Calculations on an In atom (bonded to 5 O; 2.87 Å from the defect) at interstitial H (charge +1; as a hydroxyl; nearest metals In at 2.6 Å, In at 2.7 Å, In at 2.8 Å, In at 2.9 Å and In at 2.9 Å) in glassy In2O3 with r²SCAN (remark: such values missed their lab check, which had only other elements; a learned potential made the glass) yield a ¹¹⁵In NMR quadrupolar coupling parameter C_Q of 346 MHz and an asymmetry parameter η of the electric field gradient tensor of 0.42. With HSE06 on r2SCAN geometries, we obtain for an In atom (bonded to 6 O; 3.30 Å from the defect) at an O vacancy with one H 2.9 Å away (charge -1; as H on metal; the missing O was bonded to 2 In, 1 Ga and 1 Zn; the metals nearest to the vacant site are Ga at 1.4 Å, In at 2.0 Å, In at 2.2 Å, Zn at 2.4 Å and Ga at 3.2 Å) in amorphous In-Ga-Zn oxide (In:Ga:Zn = 3:1:1) (remark: such values missed their lab check, which had only other elements; a learned potential made the glass; the structure isn't a minimum in HSE06; it may ionize in a larger cell; metals trap two of the electrons, and in HSE06 such forms are almost never as stable as charge +1) a ¹¹⁵In NMR quadrupolar coupling parameter C_Q of -196 MHz. With binary-encounter-Bethe (BEB) theory on G0W0 levels//ωB97X-D3(BJ), we obtain for gaseous PbF2 (name: lead difluoride) (remark: this method missed its lab check; too low, as an outer core shell is left out) a σ_max (total electron-impact ionization) of 6.19 Å². Calculations on an O atom (of a hydroxyl; neighbours Zn at 2.04 Å (which has 4 O), Zn at 2.11 Å (5 O), Zn at 2.14 Å (4 O); H at 0.974 Å; 0.97 Å from the defect) at interstitial H (charge -1; as a hydroxyl; nearest metals Zn at 2.4 Å, Zn at 2.5 Å, Zn at 2.6 Å, Zn at 2.8 Å and In at 3.3 Å) in non-crystalline In-Zn oxide of metal composition In:Zn = 1:1 with r²SCAN (remark: not checked against measurements; a learned potential made the glass; it may ionize in a larger cell; metals trap two of the electrons, and in HSE06 such forms are almost never as stable as charge +1; without the cell's charged background, about 0.2 eV higher per unit of positive charge; with the core hole its sign may differ) yield an initial-state chemical shift of the O 1s binding energy from its mean in the defect-free film of 0.40 eV and an initial-state ΔBE(O 1s) vs. the same atom without the defect of 0.71 eV. With r²SCAN, we obtain for Ta diffusion by exchange with a vacancy in Al3Ni2 in P-3m1 (substitutional on the Al site, paired with an Al vacancy, chemical potentials limited by the elemental phases or spontaneous vacancy formation, competing compounds neglected) (remark: this method missed its lab check; diffusion in real samples may be far faster) an activation energy of diffusion with equilibrium vacancies, Ni-rich of 2.79 eV and an activation energy of diffusion with equilibrium vacancies, Al-rich of 3.86 eV. Calculations on an O atom (bonded to 2 Ga and 1 Zn at 1.85 to 1.89 Å) in a-InGaZnO (In:Ga:Zn = 1:2:1) (undefected host, quenched structure no. 7) with r2SCAN with semicore states (remark: such values missed their lab check; a learned potential made the glass) yield an oxygen-17 quadrupolar coupling C_Q of 5.14 MHz. With r²SCAN, we obtain for La_Hf-Si_Hf in hafnon (HfO4Si) (charge -1, atom: Si with 5 O at 1.72 to 1.84 Å, part of the defect) a ground-state partial charge on silicon from Bader analysis of 3.21 e and a Si Bader charge variation ΔQ with respect to the perfect lattice of 0.02 e. Calculations on an O atom (bonded to 1 In and 3 Zn; to 4 Zn without the defect; 2.79 Å from the defect) at interstitial H (charge -1; as H on metal; nearest metals Zn at 1.7 Å, Zn at 1.7 Å, Zn at 2.5 Å, Zn at 2.7 Å and In at 3.0 Å) in a-InGaZnO (In:Ga:Zn = 2:1:3) with r²SCAN (remark: such values missed their lab check; a learned potential made the glass; usually not the lowest form at this charge; includes a lasting rearrangement of the glass) yield an oxygen-17 quadrupolar coupling C_Q of 2.64 MHz and an asymmetry parameter η of the electric field gradient tensor of 0.76. With harmonic transition-state theory on RPBE//rev-vdW-DF2, we obtain for Me-amd(ads) → CH3NC(CH3)NCH2(ads) + H(ads) on Cu(111) (Me-amd: N,N'-dimethylacetamidinate) a base-10 logarithm of the forward reaction rate constant in s⁻¹ at 200 °C of -0.5, a base-10 logarithm of the forward reaction rate constant in s⁻¹ at 300 °C of 1.8, a base-10 logarithm of the forward reaction rate constant in s⁻¹ at 400 °C of 3.4 and a log10 of the site-normalized backward rate constant in s⁻¹ at unit coverages, 300 °C of 8.5. With r²SCAN, we obtain for anatase TiO2 (I41/amd) with a 6.25% Sb fraction on the Ti sublattice (1.8×10²¹ cm⁻³) (periodic neutral impurities, r2SCAN lattice of the undoped host, spin-orbit coupling neglected) (remark: the same calculation in HSE06 missed its lab check) a calculated bandgap shift of the undoped host with the same number of added electrons and a uniform compensating background of 0.085 eV, an optical effective mass m*_opt of the dopant-free host with as many extra electrons and a uniform neutralizing background of 1.11 m_e and an unscreened ω_p of the jellium-compensated pristine host at equal electron concentration of 1.51 eV. Calculations on the gas-phase dissociation Mo(CO)5(PMe3)⁻ (in loosely held pieces) → Mo(CO)5⁻ + PMe3 with ωB97M-V//ωB97X-D3(BJ) (remark: not checked against measurements) yield a reaction energy for dissociation at 0 K of 0.25 eV. Calculations on a Ni_Si center in sinoite (N2OSi2) (charge -2, spin 1, about C1 symmetry, nucleus: Si with 1 O at 1.57 Å and 3 N at 1.74 to 1.75 Å, 3.06 Å from the atom with the most spin) with DD-PBE0 on HSE06 geometries (remark: the isotropic part lacks core polarization) yield an isotropic hyperfine constant a(²⁹Si) of -7.71 MHz and a ²⁹Si anisotropic HFCC A_aniso (A∥ = A_iso + 2A_aniso) of -0.81 MHz. Calculations on the abstraction Nb(CH3O)5(g) + OH(g) → Nb(CH3O)4(HCHO)(g) + H2O(g) with transition-state theory with Eckart tunneling on r2SCAN-D4//ωB97X-D3(BJ) (remark: not checked against measurements; in ωB97M-V at 300 °C it's limited by collisions, so only an upper bound; overstated, as the saddle lies below the reactants) yield a log10(k_∞/cm³ molecule⁻¹ s⁻¹) at 100 °C of -9.3, a log10(k_∞/cm³ molecule⁻¹ s⁻¹) at 200 °C of -9.2, a log10(k_∞/cm³ molecule⁻¹ s⁻¹) at 300 °C of -9.2 and a log10(k_∞/cm³ molecule⁻¹ s⁻¹) at 400 °C of -9.1. With harmonic transition-state theory on RPBE//rev-vdW-DF2, we obtain for MoF5* → MoF4* + F* on the Si-terminated Mo3Si(110) surface with 5.9 CH3/nm² preadsorbed (1.35 nm² of surface per periodic cell) (remark: the layer rearranges into a higher form than its reference, and a lower one may exist; the surface itself rearranges; may be too fast, as any rise to the separated fragments isn't counted; further bonds break past the saddle; the reactant is unbound in this method, so this means little) a base-10 logarithm of the forward reaction rate constant in s⁻¹ at 200 °C of 8.6, a base-10 logarithm of the forward reaction rate constant in s⁻¹ at 300 °C of 9.4 and a base-10 logarithm of the forward reaction rate constant in s⁻¹ at 400 °C of 9.9. With PBEsol ΔSCF on r2SCAN geometries, we obtain for an O atom (bonded to 1 Si at 1.66 Å and 3 Mo at 2.20 to 2.33 Å; 3.7 Å from the defect's centre; 1.7 Å into the amorphous SiO2 from the electrode's outer plane) at interstitial C (0.3 Å outside the electrode's outer plane) in a stack of a-SiO2 between two Mo(110) contacts (1.8 extra O/nm²) (remark: atoms' shifts narrowly missed their lab check; one small model of the interface; the stack has a lower, rebuilt form; the shift's zero is unsure by a few tenths of an eV) an O 1s core-level shift (CLS) referenced to the average binding energy 3 to 5.5 Å from the metal in amorphous SiO2 with the defect absent of -0.45 eV, an initial-state component of the O 1s CLS vs. the mean line in defect-free a-SiO2 at 3–5.5 Å from the metal of 1.09 eV and a screening part of the O 1s XPS chemical shift, measured from the mean line position 3–5.5 Å away from the metal in amorphous SiO2 with the defect absent of -1.54 eV. Calculations on the reaction O-H* + ZrCp(NMe2)3 → O-Zr(C5H5)(NMe2)2* + HNMe2 (first ligand exchange) on OH-covered wurtzite ZnO(0001) with 5.6 bridging OH groups per nm² (cell cross-section 1.08 nm² parallel to the surface) with HSE06-D3(BJ)//r2SCAN+rVV10 (remark: r2SCAN+rVV10 missed its lab check on barriers; other bonds change too; the path ends above the lowest product, and the step's own rise may be far lower; the polar slab has an unscreened field) yield a max(E_j − E_i) over all states i and later states j of the reaction path, including the desorbed state of 0.36 eV. Calculations on As_C-V_C in diamond (C) (net spin moment: 1 μB for charge 0, 0 μB for charge -1) with HSE (remark: such values missed their lab check) yield a structural relaxation energy of the q = 0 state from the atomic positions of the q = -1 state of 0.08 eV, a HR factor, q = 0, starting at the q = -1 geometry of 0.79, a ħΩ (charge 0, 0/-1 configuration coordinate) of 104 meV, a structural relaxation energy of the q = -1 state from the atomic positions of the q = 0 state of 0.09 eV, a HR factor, q = -1, starting at the q = 0 geometry of 0.79 and a ħΩ (charge -1, 0/-1 configuration coordinate) of 108 meV. Calculations on one impact of a neutral 50 eV Ar atom on bare Mo(110) (incident at 55° from the normal, on a line that passes 1.28 Å from Mo at the top and 1.59 Å from Mo at the top, slab at 0 K, depths below the host's highest atom, negative above it) with r2SCAN molecular dynamics (remark: one trajectory, not a mean) yield a projectile kinetic energy at 26 fs of 47.54 eV, a projectile kinetic energy at 30.4 fs of 40.22 eV, a projectile kinetic energy at 33.3 fs of 35.51 eV, a projectile kinetic energy at 44.8 fs of 38.74 eV, a projectile kinetic energy at 63.6 fs of 40.96 eV and a projectile kinetic energy at 86.5 fs of 42.06 eV. With ωB97M-V//ωB97X-D3(BJ), we obtain for the dissociation of gaseous La(NCO)3⁻ into La(NCO)2 and NCO⁻ (remark: not checked against measurements) a reaction energy for dissociation at 0 K of 3.31 eV. With r²SCAN, we obtain for an O atom (bonded to 3 Ga; 2.86 Å from the defect) at an O vacancy holding one H (charge +1; as H on metal; the missing O was bonded to 3 Ga; nearest metals Ga at 1.9 Å, Ga at 2.2 Å, Ga at 2.2 Å, Ga at 3.2 Å and Ga at 3.4 Å) in glassy Ga2O3 (remark: not checked against measurements; a learned potential made the glass; without the cell's charged background, about 0.2 eV higher per unit of positive charge; with the core hole its sign may differ) an initial-state chemical shift of the O 1s binding energy from its mean in the defect-free film of 0.96 eV and an initial-state ΔBE(O 1s) vs. the same atom without the defect of 0.36 eV. With RPBE on r2SCAN+rVV10 geometries, we obtain for a short-circuited TiN(111)/Al0.86B0.14N(0001)/TiN(111) capacitor with a wurtzite film and N-terminated electrodes (thickness: 8 cation planes, alloy ordering: zigzag chains of the minority cation, electrodes: B1 TiN strained to the film, domain state: single) (remark: the same calculation in HSE06 missed its lab check; an electrode reconstructed; an interface reacted) an electron barrier Φ_e at the interface with negative bound polarization charge of 3.25 eV, an electron injection barrier at the electrode to which the polarization points of 3.19 eV, a hole barrier Φ_h at the interface with negative bound polarization charge of 1.31 eV and a depth of the valence-band maximum below the electrode Fermi level (P toward the interface) of 1.36 eV. With LDA, we obtain for Be/Sb co-substituted rutile TiO2 (1 Be and 2 Sb per 16 f.u., each replacing one Ti) (most stable configuration found, cell and ions fully relaxed, P1 symmetry, ideal rutile axes (a ≤ b)) (remark: not checked against measurements; the rutile cell is partly reconstructed; the rutile cell can't hold a distortion that may lower it; undoped rutile TiO2 comes out much too soft; includes local shifts around the defects) an average polar shift of Ti in the a direction of 0.027 Å, a b component of the average Ti polar displacement of 0.008 Å and a c component of the average Ti polar displacement of 0.017 Å. With HSE06 on r2SCAN geometries, we obtain for an O atom (bonded to 2 In and 2 Zn; 2.79 Å from the defect) at interstitial H (charge -1; as a hydroxyl; nearest metals Zn at 2.4 Å, Zn at 2.7 Å, Zn at 2.7 Å, In at 2.8 Å and In at 2.9 Å) in non-crystalline In-Zn oxide of metal composition In:Zn = 1:3 (remark: such values missed their lab check; a learned potential made the glass; it may ionize in a larger cell; metals trap two of the electrons, and in HSE06 such forms are almost never as stable as charge +1; includes a lasting rearrangement of the glass; the sign means little, as η is near 1) an oxygen-17 quadrupolar coupling C_Q of 2.21 MHz. Calculations on a C atom (bonded to H and 2 C) of intact adsorbed Ir(acac)3 on Ir(111) (clean surface) (areal coverage of 0.63 per square nanometer) with RPBE ΔSCF on r2SCAN+rVV10 geometries (remark: its lab check passed, but had no case like this; a charge-transfer final state, so the main line may lie higher) yield a C 1s core-level binding energy (CLBE, Fermi-level reference, aligned to one measured peak) of 284.28 eV. With HSE06 on r2SCAN geometries, we obtain for an O atom (bonded to 2 In and 1 Ga; 2.63 Å from the defect) at an O vacancy holding one H (charge +1; as H on metal; the missing O was bonded to 4 In; nearest metals In at 2.0 Å, In at 2.3 Å, In at 2.4 Å, In at 2.5 Å and In at 3.3 Å) in non-crystalline In-Ga oxide of metal composition In:Ga = 2:1 (remark: such values missed their lab check; a learned potential made the glass; includes a lasting rearrangement of the glass) an oxygen-17 quadrupolar coupling C_Q of 4.70 MHz. With HISS, we obtain for O-site vacancy in 1:5 In:Zn amorphous oxide (cation atomic ratio) (site-averaged) (remark: a learned potential made the glass; not checked against measurements; some of its traps are shallow in r2SCAN, and may ionise in a larger cell) a trap depth E_c − E_t (0/+2) of -0.15 eV and a depth of the ε(+2/0) transition level below the CBM, after any downhill hop at each charge of -0.22 eV. With HSE06 on r2SCAN+rVV10 geometries, we obtain for Pbcn-phase HfO2 with Sc and Mo substituting 6.25% and 3.12% of the cations, respectively (stress-free, Hf29Sc2MoO64 SQS supercell, one configuration) (remark: not checked against measurements) a total energy difference with respect to the polar Pca2_1 polymorph of -15.3 meV per formula unit. Calculations on P on Ga's site in zinc-blende GaP in F-43m (net spin 0 μB at charge +2 and 1 μB at charge +1) with DD-r2SCAN yield a trap level E_t − E_v (+1/+2) of 1.05 eV and a trap depth E_c − E_t (+1/+2) of 1.31 eV. Calculations on Ti at the coincidence interface of Rh(111) with N-terminated wurtzite AlN(000-1) (one solute atom per 0.75 nm², matched at 4:3 surface cells, rotated by 30°, AlN strained by -0.1% and -0.1%) with r²SCAN (remark: not checked against measurements; an idealized interface, with no sites tried inside the AlN; includes a transfer of charge that parted faces wouldn't have) yield a fracture-surface segregation energy of a solute from a substitutional site in bulk Rh to the AlN fracture surface, negative if bound of -2.77 eV. Calculations on one He atom in Si40O70 model of amorphous SiOₓ with x = 1.75 (at one cell's bottleneck, in a ring of 7 Si and 7 O atoms, centred 2.07 Å from the nearest atom of the undisturbed glass, closest contact He to O 2.28 Å) with r2SCAN+rVV10 (remark: not checked against measurements; the glass is a bond-switching model; a structure isn't fully relaxed) yield a diffusion barrier (highest point on the lowest-barrier path through the glass, relative to the lowest-energy site) of 0.41 eV. With r2SCAN ΔSCF on HSE06 geometries, we obtain for an O atom (bonded to 2 Al at 1.74 to 1.76 Å with an angle of 112°; 3.4 Å from the defect's centre; 4.8 Å into the amorphous Al2O3 from the other interface) at an O vacancy (charge 0; 5.1 Å into the amorphous Al2O3 from the interface) in a stack of amorphous HfO2 on amorphous Al2O3 (remark: atoms' shifts narrowly missed their lab check; one small model of the interface) an O 1s core-level shift relative to the same atom in the defect-free structure of -0.05 eV. With r²SCAN, we obtain for Sc_Hf-H_i in o-HfO2 in Pca2_1 (charge -2, C1 symmetry, local vibrational mode: the highest of 3) a Δω_harm (H→D at the defect) of -447.6 cm^-1 and a harmonic H/D frequency ratio with the defect's H replaced by D of 1.400.